Computed values

trigonal LuSc3In2N6 [P3m1] by SOGGA => CBM effective mass 0.31 mₑ
tetragonal ordered Sn0.25Ge0.75 [P-4m2], +3.38% shear strain between [110] and [001] by TPSS => DOS within ~0.2 eV of EF 0.058 states/eV per atom
trigonal ordered ZnS0.5Te0.5 [P3m1], +2% uniaxial strain along [11-20] by HSE06 => calculated electronic band gap 1.25 eV [measured: unstrained ZnS0.5Te0.5 (alloy): band gap 2.36 eV]
tetragonal Ta2Ru3In [P4/mmm] by r2SCAN+rVV10 => calculated electronic band gap 0.00 eV
trigonal BaPtWO6 [P312] by r2SCAN+D3(BJ) => average volume per atom 15.2 Å^3/atom
orthorhombic BaSrMg2SeS3 [Pmm2] by LDA => directionally averaged hole effective mass (harmonic mean) 0.498 mₑ, Ba2Mg2SeS3–Sr2Mg2SeS3 mixing energy (Pmm2 endmembers as reference) 11.54 meV/atom
orthorhombic AuPt [Pmmn] by PBEsol => intrinsic resistivity at 300 K 9.1 micro-ohm cm [measured: Au0.5Pt0.5 (alloy): resistivity 43.5 μΩ cm (quenched single-phase solid solution, approximate maximum near 50% Au)]
orthorhombic ordered Sn0.25Si0.25Ge0.5 [Fmm2], +1.5% biaxial strain in the (010) plane by PET-OMat-S (machine-learned potential) => ΔE vs. the undeformed cell 4.051 meV/atom, average in-plane stress (tensile positive) 1.536 GPa